RhIn2(111) surface (space group Fm-3m), d_slab = 3.6 Å; r2SCAN (remark: doubtful); D(E) averaged from about 0.2 eV below to about 0.2 eV above EF 0.601 states/eV per atom
MgIrGe(10-10) surface (space group P-62m), d_slab = 11.4 Å; SevenNet-0 (machine-learned potential); surface formation energy 1.10 J/m2
Sc5Co4Pd(110) surface (space group P4/mmm), d_slab = 6.5 Å; EV93; theoretical electronic band gap 0.00 eV
BaPdO3(100) surface (space group C2/m), d_slab = 4.9 Å; r2SCAN; surface formation energy 0.59 J/m2
BaRhBiO6 (space group P312), neutral Bi self-interstitial (Bi_i), 27-atom cell, chemical potentials of the pure elements; vdW-DF2 (remark: doubtful: it includes the strain energy of another functional's geometry); ΔEf 0.05 eV
ilmenite cadmium metastannate (space group R-3), substitutional Ge impurity at the O site (GeO), substitution level 1/24; HSE06; energy of substitution 6.40 eV
La2SnI2 (space group P-3m1), neutral interstitial Ar atom (Ar_i), supercell of 35 atoms; r2SCAN+D3(BJ); theoretical maximum bandgap in the neighbourhood of the Fermi energy 0.395 eV; theoretical energy gap between occupied and unoccupied states 0.395 eV
SrIrO4(001) surface (space group C2/c), d_slab = 10.2 Å; MGGAC; ionisation energy 5.70 eV
HfTiMoCu (space group P4mm); r2SCAN+SOC; E_f -0.12 eV/atom
ordered W0.5Mo0.5Se0.5Te1.5 (space group Pmn21), free-standing 2D crystal, thickness 1 layer; SCAN (remark: doubtful); E_vac − E_CBM 3.94 eV
TmSeO3Cl (space group Pnma); r2SCAN; maximum local spin moment 1.897 μ_B
molybdenum diphosphide (space group Cmc21), substitutional In impurity at the Mo site (InMo), substitution level 1/12; SG4; D(E) averaged from about 0.4 eV below to about 0.4 eV above EF 0.262 states/eV per atom
NiYb, (010)-oriented film, ~10 Å thick; PBEsol (remark: doubtful); electron work function 3.34 eV
lithium indium selenide(10-10) surface (space group R-3m), d_slab = 11.2 Å; optB88-vdW; electron work function 5.51 eV
ordered BaAg2Ga1.5Al0.5 (space group C222), neutral antisite Al on the Ag sublattice (AlAg) (site 1 of 3), 30-atom cell, chemical potentials of the pure elements; r2SCAN; ΔEf -0.54 eV
MgZn2P2, (11-20)-oriented film, film thickness ~8 Å, plane indexed on the ordered lattice, Cd replacing the outermost Zn atoms; OFR2; theoretical Eg^dir 0.466 eV
Na4InBr5 (space group I4/m), (100) surface, 19.2 Å film; TM (remark: doubtful: it includes the strain energy of another functional's geometry); surface formation energy 0.22 J/m2
Zr3AlC2 MAX phase, substitutional Sb impurity at the Zr site (SbZr) (6-fold site), substitution level 1/18; PBEsol; energy of substitution 6.72 eV
ScPtIn2(100) surface (space group I4/mmm), d_slab = 11.2 Å; LDA; D(E) averaged from about 0.2 eV below to about 0.2 eV above EF 0.589 states/eV per atom
Ir3Ni (space group Pmmm), neutral Ni-on-Ir antisite (next to 10 Ir and 2 Ni), 32-atom cell; HSE06; D(E) averaged from about 0.4 eV below to about 0.4 eV above EF 0.819 states/eV per atom
Zr2NbRh (space group P4/mmm); PBEsol; D(E) averaged from about 0.4 eV below to about 0.4 eV above EF 0.973 states/eV per atom
In2Ga5AlP8 (space group P3m1), neutral In-on-Ga antisite (site 3 of 5), 48-atom cell, from the pure elements; AM05 (remark: doubtful: it includes the strain energy of another functional's geometry); ΔEf 0.46 eV
V2TiO5(001) surface (space group Cmcm), d_slab = 14.6 Å; HISS (remark: doubtful: this k-mesh is coarse for a metal); E_vac − E_CBM 2.60 eV
ordered InP0.5As0.25Sb0.25 (space group P-4m2), substitutional Te impurity at the Sb site (TeSb), substitution level 1/4; PBEsol; theoretical energy gap between occupied and unoccupied states 0.000 eV